1. Ru(0001)-(2×2) with 0.25 ML of O in hcp sites, C atom (in C6H6, which has no bond to the surface; bonded to H and 2 C; one of 6 alike) of reacted (benzene)(1,3-cyclohexadiene)ruthenium (split into C6H8Ru (on O and Ru) and C6H6 (with no bond to the surface)), coverage = 0.99/nm2: PBEsol ΔSCF on r2SCAN+rVV10 geometries (remark: its lab check passed, but had no case like this; other products may be lower; a charge-transfer final state, so the main line may lie higher) E_B(C 1s) (E_F = 0, calibrated to one experimental line) 284.21 eV
2. bare Pd(111), C atom (in C2H5Zn; bonded to 3 H and C) of the adsorbed product of the step ZnEt2 → ZnEt* + Et*, coverage 0.95 per nm²: RPBE ΔSCF on r2SCAN+rVV10 geometries (remark: its lab check passed, but had no case like this; the product may have lower forms) E_B(C 1s) (E_F = 0, calibrated to one experimental line) 283.98 eV
3. bare Ta(110) surface, C atom (in C2H5Ga; bonded to 2 H, C and Ga) of reacted GaEt3 (split into C2H5Ga (on Ta), C2H5 (on Ta), C2H4 (on Ta) and H (on Ta)), coverage = 0.81/nm2: r2SCAN ΔSCF on r2SCAN+rVV10 geometries (remark: its lab check passed, but had no case like this; other products may be lower; a charge-transfer final state, so the main line may lie higher) E_B(C 1s) (E_F = 0, calibrated to one experimental line) 283.82 eV
4. hydroxylated (0001) slab of hexagonal La₂O₃ (OH coverage: 10.0 nm⁻²), C atom (bonded to O and 2 C) of intact adsorbed hexafluoroacetylacetone (enol), coverage = 0.83/nm2: r2SCAN ΔSCF on r2SCAN+rVV10 geometries (remark: its lab check passed, but had no case like this; one of several forms of this termination; the surface is metastable, as it has a lower form; a bond of the surface opens; a little less sure, as it converged slowly) C 1s core ionization energy (relative to the vacuum level of the surface with no adsorbate, calibrated using one experimental peak) 290.33 eV
5. bare Mo(110) surface, C atom (bonded to 3 H and C; one of 2 alike) of intact adsorbed Hf(MeCp)2Me(OMe), coverage = 0.65/nm2: r2SCAN ΔSCF on r2SCAN+rVV10 geometries (remark: its lab check passed, but had no case like this; partly dissociated, with a bond stretched by over 18%; at best metastable, as a reacted form is lower) E_B(C 1s) (E_F = 0, calibrated to one experimental line) 285.12 eV
6. bare Rh(111) surface, C atom (in C2H5; bonded to 3 H and C; one of 2 alike) of the adsorbed product of the step ZnEt* → Zn* + Et* (earlier: ZnEt2 dissociates at its bond to Et), coverage = 1.01/nm2: r2SCAN ΔSCF on r2SCAN+rVV10 geometries (remark: its lab check passed, but had no case like this; the product may have lower forms) E_B(C 1s) (E_F = 0, calibrated to one experimental line) 283.87 eV
7. bare Al(111) surface, C atom (in C4H10AlO; bonded to H, O and 2 C) of the adsorbed product of the step AlMe2(OiPr) → AlMe(OiPr)* + Me*, coverage = 0.91/nm2: RPBE ΔSCF on r2SCAN+rVV10 geometries (remark: its lab check passed, but had no case like this; the product may have lower forms) E_B(C 1s) (E_F = 0, calibrated to one experimental line) 286.80 eV
8. hydroxylated monoclinic ZrO₂(001) surface (7.5 bridging OH/nm²), C atom (in C4H10Al; bonded to 2 H, C and Al; one of 2 alike) of the adsorbed product of the step O-H* + AlEt3 → O-AlEt2* + C2H6, coverage = 0.93/nm2: r2SCAN ΔSCF on r2SCAN+rVV10 geometries (remark: its lab check passed, but had no case like this; the product may have lower forms) C 1s core ionization energy (relative to the vacuum level of the surface with no adsorbate, calibrated using one experimental peak) 288.00 eV
9. hydroxylated α-cristobalite SiO₂(101) (single silanols, 4.9 OH/nm²), C atom (in C4H12NO3Si; bonded to 3 H and C; C-C 1.52 Å) of the adsorbed product of the step O-SiH2(NEt2)* + O3 → O-SiH2(NEtCHMe-OOOH)* (earlier: SiH2(NEt2)2 binds at O-H and loses NEt2 as HNEt2), coverage = 0.61/nm2: r2SCAN ΔSCF on r2SCAN+rVV10 geometries (remark: its lab check passed, but had no case like this; the product may have lower forms) C 1s core ionization energy (relative to the vacuum level of the surface with no adsorbate, calibrated using one experimental peak) 290.08 eV
10. AlN(10-10), with one NH2 on each top Al and one H on each top N, C atom (in C5H7O2, which has no bond to the surface; bonded to 3 H and C; one of 2 alike) of reacted acetylacetone (enol) (split into C5H7O2 (with no bond to the surface) and H (on N)), coverage 1.08 per nm²: HSE06 ΔSCF on r2SCAN+rVV10 geometries (remark: its lab check passed, but had no case like this; other products may be lower) C 1s core ionization energy (relative to the vacuum level of the surface with no adsorbate, calibrated using one experimental peak) 289.34 eV
11. bare Ge(100), with buckled dimers (p(2×2)), C atom (in C2H6N; bonded to 3 H and N; one of 2 alike) of the adsorbed product of the step Zr(NMe2)4 → Zr(NMe2)3* + NMe2*, coverage 0.78 per nm²: HSE06 ΔSCF on r2SCAN+rVV10 geometries (remark: its lab check passed, but had no case like this; the product may have lower forms) C 1s core ionization energy (relative to the vacuum level of the surface with no adsorbate, calibrated using one experimental peak) 289.98 eV
12. ZnO(0001) (wurtzite, hydroxylated, 5.6 bridging OH/nm²), C atom (in C4H12GaN2; bonded to 3 H and N; C-N 1.47 Å; one of 2 alike) of the adsorbed product of the step O-H* + Ga(NMe2)3 → O-Ga(NMe2)2* + HNMe2, coverage = 0.92/nm2: r2SCAN ΔSCF on r2SCAN+rVV10 geometries (remark: its lab check passed, but had no case like this; the slab has an unscreened polarization field; the slab's own field lowers the top's lines by roughly 0.2 eV against the substrate's; the product may have lower forms) C 1s core ionization energy (relative to the vacuum level of the surface with no adsorbate, calibrated using one experimental peak) 288.78 eV
13. bare Pt(111) surface, C atom (bonded to H and 2 C, and to Pt of the surface; one of 5 alike) of intact adsorbed aniline, coverage = 0.94/nm2: RPBE ΔSCF on r2SCAN+rVV10 geometries (remark: its lab check passed, but had no case like this) E_B(C 1s) (E_F = 0, calibrated to one experimental line) 284.47 eV
14. (001)-oriented anatase TiO₂ after surface hydroxylation (4.7 × 10¹⁴ terminal OH groups/cm²), C atom (in C3H6O; bonded to 3 H and C; one of 2 alike) of reacted acetone (turned into C3H7O2 (with OH from the slab, on Ti)), coverage = 0.78/nm2: r2SCAN ΔSCF on r2SCAN+rVV10 geometries (remark: the real surface's full reconstruction is left out; other products may be lower) C 1s core ionization energy (relative to the vacuum level of the surface with no adsorbate, calibrated using one experimental peak) 290.13 eV
15. (0001)-oriented β-Si₃N₄ with surface concentrations of 6.0 × 10¹⁴ NH₂/cm² and 6.0 × 10¹⁴ NH/cm², C atom (in a molecule with no bond to the surface; bonded to 2 H, O and C; one of 4 alike) of intact adsorbed Si(OEt)4, coverage = 0.67/nm2: r2SCAN ΔSCF on r2SCAN+rVV10 geometries (remark: its lab check passed, but had no case like this) C 1s core ionization energy (relative to the vacuum level of the surface with no adsorbate, calibrated using one experimental peak) 291.03 eV
16. bixbyite (Ia-3) In₂O₃ with a hydroxylated (111) face carrying bridging OH at an areal density of 3.4 nm⁻², C atom (in C9H17N2Zr; bonded to H, 2 C and Zr; one of 5 alike) of the adsorbed product of the step O-H* + ZrCp(NMe2)3 → O-Zr(C5H5)(NMe2)2* + HNMe2, coverage = 0.56/nm2: PBEsol ΔSCF on r2SCAN+rVV10 geometries (remark: its lab check passed, but had no case like this; the product may have lower forms) C 1s core ionization energy (relative to the vacuum level of the surface with no adsorbate, calibrated using one experimental peak) 289.53 eV